DFT results

1. Ga2GeO4 [Ama2], neutral Ga vacancy, Ga-rich: r2SCAN (remark: ends as Ge on Ga's site beside a vacancy of Ge) defect formation energy 3.7 eV
2. tetragonal Mo2FeB2 (molybdenum iron boride) [#127], neutral molybdenum vacancy, at the Mo-rich extreme: r2SCAN defect formation energy 3.2 eV
3. wurtzite-stannite Cu2ZnGeS4 [Pmn21], neutral Ge vacancy, Ge-rich: r2SCAN (remark: ends as Cu on Ge's site beside a vacancy of Cu) defect formation energy 2.1 eV
4. rhombohedral copper scandium oxide, neutral scandium vacancy, at the Sc-rich extreme: r2SCAN (remark: ends as Cu on Sc's site, 4.7 Å from a vacancy of Cu) defect formation energy 9.4 eV
5. orthorhombic Cu2ZnSiS4 (copper zinc silicon sulfide) [#31], neutral zinc vacancy, at the Zn-rich extreme: r2SCAN (remark: ends as Cu on Zn's site beside a vacancy of Cu) defect formation energy 1.8 eV
6. orthorhombic Pt2Ta [#63], neutral tantalum vacancy, at the Ta-rich extreme: r2SCAN (remark: ends as Pt on Ta's site beside a vacancy of Pt) defect formation energy 3.9 eV
7. cubic GaPdPtSc [#216], neutral gallium vacancy, at the Ga-rich extreme: r2SCAN (remark: ends as Pd on Ga's site beside a vacancy of Pd) defect formation energy 0.7 eV
8. Sr2Bi2O7 [Imma], neutral Bi vacancy, site 4b at 0 0 0.5, Bi-rich: r2SCAN defect formation energy 7.9 eV
9. monoclinic O20SnTi9 [#12], neutral tin vacancy, at the Sn-rich extreme: r2SCAN defect formation energy 8.9 eV
10. CuAu-type GaInP2, neutral gallium vacancy, at the Ga-rich extreme: r2SCAN (remark: ends as P on Ga's site beside a vacancy of P) defect formation energy 3.9 eV